When the neutral calcium vacancy (VCa) in Ca1 F2 Hf1 O2 (R3m, No. 160) (24-atom cell, chemical potentials of the pure elements) is calculated with SevenNet-0 (machine-learned potential), the formation energy is 9.55 eV.

We ran MACE-MPA-0+D3(BJ) (machine-learned potential) on a neutral tellurium-on-sodium antisite (TeNa) in Na1 Sb1 Te2 (R-3m, No. 166) (28-atom cell, chemical potentials of the pure elements) and found that its formation energy is 1.89 eV.

When a neutral C vacancy (next to 6 Nb) in TaNbC2 (R-3m) (32-atom cell, from the pure elements) is calculated with DFT (PBE), the formation energy is 0.23 eV.

We ran DFT (PBE) on a neutral molybdenum-on-aluminum antisite (MoAl) (site 5 of 5) in Al10 Mo1 W1 (P312, No. 149) (36-atom cell, chemical potentials of the pure elements) and found that its formation energy is 0.95 eV.

When a neutral bismuth-on-tellurium antisite (BiTe) (6-fold site) in a sheet of Bi2 Ge1 Te4 (28-atom simulation cell, biaxially strained in-plane by +1%, relative to the pure elements) is calculated with PET-OMat-S (machine-learned potential), the formation energy is 1.16 eV.

When a neutral B interstitial in AlB2-type NbB2 (P6/mmm) (24-atom cell, Nb-rich) is calculated with AM05 (remark: doubtful: it includes the strain energy of another functional's geometry), the formation energy is 6.87 eV.

When the neutral selenium vacancy (VSe) (site 4 of 4) in Cd4 Se4 Te1 Zn1 (Cm, No. 8) (30-atom cell, chemical potentials of the pure elements) is calculated with MS2 (remark: doubtful: it includes the strain energy of another functional's geometry), the formation energy is 3.16 eV.

When the neutral iron vacancy (VFe) in marcasite-type FeP2 (24-atom cell, P-rich growth conditions) is calculated with DFT (PBE), the formation energy is 1.95 eV.

We ran PW91 on a neutral gallium-on-aluminum antisite (GaAl) in Al1 As2 Ga2 P1 (Imm2, No. 44) (30-atom cell, chemical potentials of the pure elements) (remark: doubtful: it includes the strain energy of another functional's geometry) and found that its formation energy is 0.43 eV.

We ran PBE+D3(BJ) on a neutral W-on-Mo antisite in WMoS4 (R3m) (24-atom cell, from the pure elements) and found that its formation energy is 0.14 eV.

When a neutral gallium-on-aluminum antisite (GaAl) (next to 2 As and 2 Sb) in Al2 As1 Ga3 Sb4 (Imm2, No. 44) (50-atom cell, chemical potentials of the pure elements) is calculated with DFT-LDA, the formation energy is 0.22 eV.

We ran PET-OMAD-S (machine-learned potential) on a neutral tellurium self-interstitial (Te_{i}) in Pb4 S4 Sn1 Te1 (Cm, No. 8) (30-atom cell, chemical potentials of the pure elements) and found that its formation energy is 2.25 eV.

We ran DFT (PBEsol) on a neutral Sc vacancy (13-fold site) in Sc2CS (R3m) (28-atom cell, from the pure elements) and found that its formation energy is 5.56 eV.

When a neutral hydrogen interstitial (H_{i}) in Ni1 O1 (R-3m, No. 166) (28-atom cell, O-rich growth conditions) is calculated with DFT (PBEsol), the formation energy is 1.54 eV.

When the neutral selenium vacancy (VSe) (next to 3 Cd and 1 Mg) in Cd1 Mg1 Se2 (R3m, No. 160) (28-atom cell, chemical potentials of the pure elements) is calculated with PBE+D3 (remark: doubtful: it includes the strain energy of another functional's geometry), the formation energy is 2.78 eV.

We ran WC on a neutral copper interstitial (Cu_{i}) in Ge5 N8 Si1 (I-4, No. 82) (28-atom cell, chemical potentials of the pure elements) (remark: doubtful: it includes the strain energy of another functional's geometry) and found that its formation energy is 5.66 eV.

We ran DFT (PBEsol) on a neutral nitrogen self-interstitial (N_{i}) in B6 N5 P1 (P31m, No. 157) (36-atom cell, chemical potentials of the pure elements) and found that its formation energy is 5.78 eV.

We ran DFT (PBE) on the neutral zinc vacancy (VZn) in C2 Ge1 Zn1 Zr4 (P-6m2, No. 187) (32-atom cell, chemical potentials of the pure elements) and found that its formation energy is 1.51 eV.

When a neutral silicon-on-germanium antisite (SiGe) in Ge1 Si3 Sn2 (P3m1, No. 156) (24-atom cell, chemical potentials of the pure elements) is calculated with DFT (PBEsol) (remark: doubtful: it includes the strain energy of another functional's geometry), the formation energy is 0.11 eV.

We ran WC on a neutral Sc vacancy in ScGaN2 (R-3m) (28-atom cell, from the pure elements) (remark: doubtful: it includes the strain energy of another functional's geometry) and found that its formation energy is 8.91 eV.

We ran PBE+D3(BJ) on a neutral In interstitial in zinc-blende InSb (F-43m) (32-atom cell, Sb-rich) (remark: doubtful) and found that its formation energy is 1.34 eV.

When the neutral niobium vacancy (VNb) in Nb1 S4 W1 (P-6m2, No. 187) (24-atom cell, chemical potentials of the pure elements) is calculated with r2SCAN meta-GGA (remark: doubtful: it includes the strain energy of another functional's geometry), the formation energy is 5.65 eV.

When the neutral tellurium vacancy (VTe) (next to 3 Cd and 1 Mg) in Cd1 Mg1 Te2 (P3m1, No. 156) (36-atom cell, chemical potentials of the pure elements) is calculated with PET-OMat-S (machine-learned potential), the formation energy is 2.66 eV.

We ran rev-vdW-DF2 on the neutral selenium vacancy (VSe) (next to 3 Sn) in Pt1 Se4 Sn1 (P-3m1, No. 164) (24-atom cell, chemical potentials of the pure elements) (remark: doubtful: it includes the strain energy of another functional's geometry) and found that its formation energy is 1.02 eV.